Computed values

We ran r²SCAN+rVV10 on triclinic C$_{13}$H$_{14}$N$_2$O$_6$ (P1, triclinic) and found that its E above hull is 278 meV atom⁻¹, its cohesive energy of the solid is 4.88 eV/atom and its mass density is 1.52 g cm⁻³.
We ran r²SCAN + SOC on cubic SnPtRhNi (F-43m, cubic) and found that its m$_L$(Ni) with spins along the a direction is 0.051 μ_B, its m$_L$(Rh) with spins along the a direction is 0.009 μ_B and its m$_L$(Pt) with spins along the a direction is -0.005 μ_B.